## SnGe2Se3 [C2/m]
GGA-PBE results
shortest Sn–neighbor distance in the first coordination shell: 2.912 Å
d_max from Sn to its first coordination shell: 3.050 Å

## Ge9Sn2Si [Cm, monoclinic]
DFT-LDA results
shortest Sn–neighbor distance in the first coordination shell: 2.576 Å
d_max from Sn to its first coordination shell: 2.595 Å